DFT results

* In2Ta2O5 (#71): DFT (r2SCAN) density ρ 6.84 g/cm^3, energy relative to competing phases 238 meV atom⁻¹, cohesive energy of the solid 6.05 eV atom⁻¹, DOS at E_F 0.28 per eV per atom
* ZrNb2Fe4Ni (#160): DFT (r2SCAN) density ρ 8.19 g/cm^3, cohesive energy of the solid 5.32 eV atom⁻¹, DOS at E_F 0.669 per eV per atom